r²SCAN run on monoclinic Hf₀.₇₅Zr₀.₂₅O₂, space group P21/c, with Si substituted on 3.12% of the cation sublattice, stress-free, one quasi-random Hf23Zr8SiO64 cell (remark: not checked against measurements) finished: average high-frequency dielectric constant ε∞ = 4.58
r2SCAN+rVV10 run on freestanding (011)-oriented Hf₀.₅Zr₀.₅O₂ thin film 12 cation layers thick, cut from the ferroelectric orthorhombic Pca2_1 phase, polar axis c, Hf and Zr in alternate planes, with 3 H2O taken up on each face and 1 × (H⁺ taken off on the positive face and H⁺ added on the negative face) per 37 Å² cell (remark: not checked against measurements) finished: surface stress f along the 5.25 Å cell axis (f > 0 for tension) = -0.18 N/m, surface stress component perpendicular to the 5.25 Å axis (positive in tension) = 1.18 N/m, magnitude of the surface shear stress along the 5.25 Å cell edge = 0.12 N/m